| crystal | space group | system | functional | remark | result |
|---|---|---|---|---|---|
| cubic diamond (C) | - | Al–vacancy pair (V(C)–Al(C)), charge -2, spin 1/2, about C2h symmetry, nucleus: C with 4 C at 1.54 to 1.55 Å, 2.47 Å from the atom with the most spin, mean of 4 alike | PBEsol on HSE06 geometries | not a gapped ground state in this method | carbon-13 contact hyperfine coupling 6.75 MHz; b(¹³C) (where A∥ = a + 2b) 1.32 MHz; Voronoi atomic spin population ρ 0.009 electrons |
| 4H-SiC | P6_3mc | N–Ti complex (N(i)–Ti(Si)), 4H polytype, charge 0, spin 1/2, on the quasi-cubic site of Si, about Cs symmetry, nucleus: C with 1 N at 1.34 Å, 2 Si at 1.85 Å and 1 Ti at 2.05 Å, 1.34 Å from the atom with the most spin | HSE06 | - | carbon-13 contact hyperfine coupling -16.0 MHz; b(¹³C) (where A∥ = a + 2b) 16.0 MHz; Voronoi atomic spin population ρ 0.144 electrons; p contribution to the site's PAW-sphere spin magnetisation 0.074 electrons |